First-principles data

Task: estimate the PBEsol result for a slab cut parallel to the (101) plane of Sr2Ag2In (approximately 9 Å thick, indexed in the ordered unit cell, with Ca on the outermost Sr sites).
Answer: WF 2.98 eV

Task: estimate the r2SCAN result for the (100) facet of tetragonal Zr2AuGe2 (space group P4/mbm, no. 127) (slab thickness = 3.4 Å).
Answer: WF 4.66 eV

Task: estimate the PBEsol result for the (0001) surface of Ta2Mo3 (space group R-3m) (13.9 Å film).
Answer: WF 3.92 eV

Q: What does PBEsol give for the (010) facet of orthorhombic LaIrAuAl5 (space group Imm2, no. 44) (slab thickness = 11.0 Å)?
A: The WF is 3.98 eV.

Task: estimate the HSE06 result for the (110) facet of cubic Mn2CoSb (space group F-43m, no. 216) (slab thickness = 8.3 Å) (remark: doubtful).
Answer: WF 4.39 eV

Q: What does HSE12s give for the (010) surface of Ca3Pd2Sn3 (space group C2/m) (11.5 Å film)?
A: The WF is 4.02 eV.

Q: What does r2SCAN give for the (111) facet of L12 Pu3Ga (slab thickness = 10.3 Å) (remark: not the ground state)?
A: The WF is 2.99 eV.

Task: estimate the HSE12 result for a slab cut parallel to the (100) plane of Ag5Al3 (film thickness ca. 9 Å, Miller indices {103} referred to the underlying tetragonal lattice).
Answer: WF 4.30 eV

Task: estimate the PBEsol result for the (10-10) facet of hexagonal ZrCu2Sn (space group P63/mmc, no. 194) (slab thickness = 11.1 Å).
Answer: WF 3.66 eV

Q: What does r2SCAN give for the (11-20) facet of rhombohedral V2ZnN (space group R-3m, no. 166) (slab thickness = 4.3 Å)?
A: The WF is 3.87 eV.

Task: estimate the LDA result for the (101) facet of tetragonal BaRh2Ge2 (space group I4/mmm, no. 139) (slab thickness = 7.9 Å).
Answer: WF 4.16 eV

Q: What does r2SCAN give for the (100) facet of triclinic Ni8SnAs2 (space group P-1, no. 2) (slab thickness = 8.2 Å)?
A: The WF is 4.72 eV.

Task: estimate the r²SCAN+D3(BJ)-ATM result for the (110) facet of cubic MgLa2Zn (space group Fm-3m, no. 225) (slab thickness = 5.4 Å).
Answer: WF 3.08 eV

Task: estimate the PBEsol result for a 2D sheet of HfVS2Se2.
Answer: WF 5.49 eV

Q: What does r2SCAN give for the (11-20) facet of trigonal TaNb2VN4 (space group P3m1, no. 156) (slab thickness = 7.2 Å) (remark: doubtful)?
A: The WF is 4.14 eV.

Task: estimate the r²SCAN+rVV10 result for the (100) surface of MnVSb2O8 (space group Cmmm) (9.7 Å film).
Answer: WF 5.85 eV

Task: estimate the MS-B86bl result for a slab cut parallel to the (001) plane of WAl (slab thickness of about 11 Å).
Answer: WF 3.97 eV

Q: What does r2SCAN give for the (110) facet of cubic CoGaGe (space group F-43m, no. 216) (slab thickness = 5.9 Å)?
A: The WF is 4.76 eV.

Q: What does PBEsol give for the (001) facet of tetragonal SrPd4Si2 (space group P42/mnm, no. 136) (slab thickness = 5.6 Å)?
A: The WF is 3.80 eV.

Q: What does HISS give for the (001) facet of cubic UB12 (space group Fm-3m, no. 225) (slab thickness = 11.1 Å)?
A: The WF is 5.11 eV.
In experiments on UB12 (Fm-3m), the work function is 2.89 eV (thermionic emission).

Task: estimate the r2SCAN result for the (110) facet of tetragonal RuPtNi2Al4 (space group P4mm, no. 99) (slab thickness = 4.2 Å).
Answer: WF 4.89 eV

Task: estimate the r2SCAN result for the (110) facet of cubic MnRuCoGa (space group F-43m, no. 216) (slab thickness = 4.1 Å).
Answer: WF 4.14 eV

Task: estimate the r²SCAN+SOC result for the (110) facet of tetragonal TiTa2 (space group I4/mmm, no. 139) (slab thickness = 11.6 Å).
Answer: WF 4.74 eV

Q: What does PBEsol give for a slab cut parallel to the (110) plane of TaOsSb (approximately 13 Å thick, indexed in the ordered unit cell, with As on the outermost Sb sites)?
A: The WF is 4.27 eV.

Task: estimate the r2SCAN result for a slab cut parallel to the (110) plane of GaAlGe (approximately 11 Å thick, indexed in the ordered unit cell, with In on the outermost Al sites).
Answer: WF 4.24 eV

Q: What does rev-vdW-DF2 give for the (100) surface of SrPtGa3 (space group Cmcm) (6.3 Å film)?
A: The WF is 4.16 eV.

Q: What does r2SCAN give for the (110) facet of monoclinic Au5Zn2Al2 (space group C2/m, no. 12) (slab thickness = 8.2 Å)?
A: The WF is 4.62 eV.

Q: What does BEEF-vdW give for the (001) facet of orthorhombic CaAuZn2 (space group Cmcm, no. 63) (slab thickness = 10.2 Å)?
A: The WF is 4.01 eV.

Task: estimate the HSE06 result for a slab cut parallel to the (110) plane of Cs2TcBr6 (with a thickness of about 11 Å, orientation given in the ordered crystal's own axes) (remark: doubtful: the run may have ended in a false, metastable or unconverged electronic or spin state).
Answer: WF 5.76 eV

Task: estimate the r2SCAN result for the (001) facet of tetragonal Cu2Al (space group I41/amd, no. 141) (slab thickness = 5.6 Å).
Answer: WF 4.41 eV

Task: estimate the PBEsol result for the (010) facet of orthorhombic Y3Ni2Si2 (space group Immm, no. 71) (slab thickness = 6.1 Å).
Answer: WF 3.68 eV

Task: estimate the r2SCAN result for the (100) surface of CrRu2 (space group Pnma) (10.3 Å film).
Answer: WF 4.42 eV